reaction Rh(cyclo[CCH2CH2CHCHCH2CH2CH])(acac)* → Rh(acac)* + cyclo[CCH2CH2CHCHCH2CH2CH]* on Rh(211), acac: acetylacetonate by r2SCAN+rVV10//rev-vdW-DF2 (remark: this method puts whole depositions too far uphill; the slab's lower magnetic state isn't used) => surface reaction energy ΔE, each adsorbate in its own cell -0.42 eV
elementary step BHF* + * → BF* + H* on Ir(111) by harmonic transition-state theory on optB88-vdW//rev-vdW-DF2 (remark: the same calculation in rev-vdW-DF2 missed its lab check on barriers; the saddle is mainly another motion than the bond's breaking) => base-10 logarithm of the forward reaction rate constant in s⁻¹ at 200 °C 11.5, base-10 logarithm of the forward reaction rate constant in s⁻¹ at 300 °C 11.6, base-10 logarithm of the forward reaction rate constant in s⁻¹ at 400 °C 11.7, base-10 logarithm of the per-site reverse rate constant in s⁻¹ at 300 °C and unit coverages 0.7